Calculated properties

## intermetallic Ni3Cu4Al8 (Pm-3m, no. 221)
PBE results
density: 5.37 g cm⁻³
E_hull (compound itself excluded from the hull): 41 meV/atom
energy of cohesion: 4.10 eV per atom
electronic density of states at the Fermi level N(EF): 0.24 per eV per atom

## ZrBi (Cmcm)
r²SCAN results
density: 9.83 g cm⁻³
E_hull (compound itself excluded from the hull): -50 meV/atom
energy of cohesion: 4.46 eV per atom
electronic density of states at the Fermi level N(EF): 0.62 per eV per atom

## LuBi2O4Cl (P4/mmm, no. 123)
r²SCAN results
density: 8.72 g cm⁻³
E_hull (compound itself excluded from the hull): -60 meV/atom
energy of cohesion: 4.87 eV per atom

## scandium gallium sulfide (ScGaS3) (Cmc21, no. 36)
r2SCAN+rVV10 results
density: 3.22 g cm⁻³
E_hull (compound itself excluded from the hull): 13 meV/atom
energy of cohesion: 4.80 eV per atom

## PtIn (P213)
r²SCAN results
density: 14.32 g cm⁻³
energy of cohesion: 4.57 eV per atom
electronic density of states at the Fermi level N(EF): 0.277 per eV per atom

## cesium lead chloride (CsPb2Cl9) (P63/mmc, no. 194)
r2SCAN+rVV10 results
density: 3.39 g cm⁻³
E_hull (compound itself excluded from the hull): 109 meV/atom
energy of cohesion: 2.69 eV per atom

## ordered Rb0.5K0.5NbN2 (Pbca, no. 61)
r²SCAN results
density: 4.08 g cm⁻³
E_hull (compound itself excluded from the hull): -2 meV/atom
energy of cohesion: 5.21 eV per atom

## intermetallic LaPdAl2 (Cmcm, no. 63)
r²SCAN results
density: 5.78 g cm⁻³
E_hull (compound itself excluded from the hull): 5 meV/atom
energy of cohesion: 4.58 eV per atom
electronic density of states at the Fermi level N(EF): 0.47 per eV per atom

## thallium scandium selenide (TlScSe2) (P63/mmc, no. 194), NM calculation
r2SCAN+rVV10 results
density: 6.61 g cm⁻³
energy of cohesion: 4.45 eV per atom

## ThPb (Fm-3m)
r²SCAN results
density: 10.71 g cm⁻³
E_hull (compound itself excluded from the hull): -2 meV/atom
energy of cohesion: 4.86 eV per atom
electronic density of states at the Fermi level N(EF): 0.24 per eV per atom
lab value: ThPb (tetragonal, related to α-ThSi2, I41/amd): density 12.51 g/cm³ (X-ray density, X-ray powder diffraction)

## AcNi2Ga3 (Cmcm)
r²SCAN results
density: 8.84 g cm⁻³
E_hull (compound itself excluded from the hull): -9 meV/atom
energy of cohesion: 4.11 eV per atom
electronic density of states at the Fermi level N(EF): 0.44 per eV per atom

## intermetallic CeIr2Zn2 (I4/mmm, no. 139)
r²SCAN results
density: 11.80 g cm⁻³
E_hull (compound itself excluded from the hull): 109 meV/atom
energy of cohesion: 4.73 eV per atom
electronic density of states at the Fermi level N(EF): 0.67 per eV per atom